transition-state theory on r2SCAN+rVV10 (no better than guessing on published processes) gives the initial uptake of bis(cyclopentadienyl)ruthenium after the inhibitor butanal (100 Pa; a layer with a one-molecule gap in each cell wherever it stays) on clean TiN(100) vs. a-SiO2 with 4.1 OH/nm² (under 10 Pa of precursor) (remark: this method missed its lab check on sticking probabilities; first steps on ideal surfaces, not a film's selectivity; one patch of a glass that a learned potential made; the limits are for a further step that takes 1 s or no time; the slab has a lower form; this approach missed its lab check on selectivity; uptake on TiN(100) is rough) a lower limit of log10 of the uptake rate on TiN(100) over that on SiO2 at 150 °C of -19.4, a lower limit of log10 of the uptake rate on TiN(100) over that on SiO2 at 250 °C of -16.6, a lower limit of log10 of the uptake rate on TiN(100) over that on SiO2 at 350 °C of -15.8, an upper bound of the log10 uptake-rate ratio of TiN(100) to SiO2 at 150 °C of -18.3, an upper bound of the log10 uptake-rate ratio of TiN(100) to SiO2 at 250 °C of -15.5 and an upper bound of the log10 uptake-rate ratio of TiN(100) to SiO2 at 350 °C of -13.6.